DFT results

With diffusion Monte Carlo on cohesion (with LDA's fixed nodes), we obtain for AlOCl [Pmmn] a cohesive energy E_coh from diffusion quantum Monte Carlo of 5.21 eV per atom.

With r²SCAN, we obtain for ScMoO2 [P-1] a mass per unit volume of 5.80 g cm⁻³, a decomposition energy ΔE_d (compound minus competing phases) of 124 meV atom⁻¹, an energy of cohesion of 6.52 eV per atom and a density of states at the Fermi energy of 0.09 per eV per atom.

With r²SCAN, we obtain for MnGa2 [P4/mmm] a compression modulus of 78 GPa.

With r2SCAN+U, we obtain for 2H-cuprous ferrite a modulus of elasticity in shear of 53 GPa and an elastic modulus (E) of 142 GPa.